MgScPtRh [#216]; DFT-LDA; ⟨vF⟩ 4.162 10⁵ m/s; G_Hill 42.17 GPa; polycrystalline Young's modulus (Hill) 116.2 GPa; second-order elastic constant C11 179.2 GPa; second-order elastic constant C12 147.2 GPa; second-order elastic constant C44 78.83 GPa
La2YCd [#123]; WC; ⟨vF⟩ 2.685 10⁵ m/s
Nb2MoZn [#123]; r2SCAN-L (remark: doubtful); ⟨vF⟩ 3.857 10⁵ m/s
Hf2MnIr [Fm-3m]; r2SCAN+rVV10 (remark: doubtful); ⟨vF⟩ 4.149 10⁵ m/s
Mg2GeSi [Amm2]; DFT-LDA (remark: doubtful); ⟨vF⟩ 7.567 10⁵ m/s
Y2PdAg [#123], (110) in-plane biaxial strain of +1%; r2SCAN+SOC (remark: doubtful); ⟨vF⟩ 5.157 10⁵ m/s
HfAuMg2 [#216]; LDA (VWN) (remark: doubtful); ⟨vF⟩ 4.950 10⁵ m/s
HfTaAl2 [#123]; SCAN (remark: doubtful); ⟨vF⟩ 5.383 10⁵ m/s
YRhC2 [#38]; r2SCAN meta-GGA (remark: doubtful); ⟨vF⟩ 3.697 10⁵ m/s
Nb2CuSn [#123]; HSE12s (remark: doubtful); ⟨vF⟩ 5.407 10⁵ m/s
CdGa [#187], constrained to the MgGa lattice; DFT (PBEsol) (remark: doubtful); ⟨vF⟩ 13.00 10⁵ m/s
Ir2InSn [#123]; HSE06 hybrid DFT (remark: doubtful); ⟨vF⟩ 10.81 10⁵ m/s